Computed values

Q: What does r²SCAN give for TaW4Cr [P4/mmm, tetragonal]?
A: The lightness in the CIE L*a*b* color space is 80, the redness (a*) is -1, the b* is 1 and the metric chroma C*_ab is 1.

Task: estimate the r²SCAN result for Mn2As3 [R-3c, rhombohedral].
Answer: (ρλ)_max (worst transport axis) 23.4 ×10⁻¹⁶ Ω m²

Q: What does r2SCAN+U give for K3NpMo2O10 [P-1, triclinic]?
A: The average Bader volume per K atom is 20.2 Å^3, the average Bader volume per Np atom is 15.8 Å^3, the average Bader volume per Mo atom is 11.0 Å^3 and the average Bader volume per O atom is 18.1 Å^3.

Q: What does r2SCAN+rVV10 give for CsLuS2 [R-3m]?
A: The ratio of bulk modulus to shear modulus is 1.59, the longitudinal sound velocity is 4.03 km/s, the transverse acoustic velocity is 2.36 km/s, the average elastic wave velocity v_m is 2.61 km/s, the Debye characteristic temperature is 258 K and the lower limit of lattice thermal conductivity is 0.54 W m-1 K-1.

Q: What does r2SCAN+rVV10 give for Sb2TeS2 [C2/m]?
A: The formation energy from the elements is -0.14 eV per atom.

Q: What does HSE give for RaIn2Te4 [I422, tetragonal]?
A: The calculated smallest direct gap is 1.98 eV, the calculated SOC-corrected band gap is 1.33 eV and the calculated minimum direct band gap with spin-orbit coupling is 1.93 eV.

Task: estimate the r²SCAN result for SrBiRuO6 [P-31c].
Answer: average net Bader charge per Sr atom 1.71 e, average net Bader charge per Bi atom 2.52 e, average net Bader charge per Ru atom 2.16 e and average net Bader charge per O atom -1.06 e

Q: What does r²SCAN give for MnAgAu6 [Amm2, orthorhombic]?
A: The unsigned on-site spin magnetic moment (Mn, w/ SOC) is 4.39 Bohr magnetons.

Task: estimate the r²SCAN result for LaScZrIr2 [I-4m2, tetragonal].
Answer: formation energy from the elements -0.85 eV per atom

Q: What does r²SCAN give for Cd2(SeO4)(OH)2 [C2/c]?
A: The b-axis hole mass m_h,b is 1.4 m₀, the hole eff. mass (2° from bc-plane normal) is 2.2 m₀ and the hole effective mass m_h* at 2° from [001] is 2.9 m₀.

Q: What does r2SCAN+rVV10 give for BaSrRhZn [R3m, rhombohedral]?
A: The Sr NQCC (absolute value) is 9.59 MHz, the frequency of the uppermost Sr NQR line is 1.60 MHz, the rhodium electric field gradient (V_zz) is 5.69 ×10²¹ V/m², the EFG asymmetry parameter η at the Rh site is 0.00, the zinc electric field gradient (V_zz) is 8.00 ×10²¹ V/m² and the EFG asymmetry parameter η at the Zn site is 0.00.

Q: What does r²SCAN give for SrSiF [R-3m, rhombohedral]?
A: The formation energy from the elements is -2.29 eV per atom.

Task: estimate the r2SCAN+rVV10 result for ZnAl2TeSe3 [P1, triclinic].
Answer: hole effective mass along a direction 10° from [110] 0.38 m₀, m_h at 12° to the (001) plane normal 1.5 m₀ and hole effective mass along a direction 6° from [1−10] 11 m₀

Q: What does r²SCAN give for Ba6GaGe2 [Immm, orthorhombic]?
A: The formation energy from the elements is -0.45 eV per atom.

Task: estimate the r²SCAN result for Mg2TiCo5B2 [P4/mbm].
Answer: electronic DOS at the Fermi energy 0.33 per eV per atom

Q: What does r²SCAN give for NbPd8Zn2 [C2/m]?
A: The (ρλ)_max (worst transport axis) is 20.6 ×10⁻¹⁶ Ω m².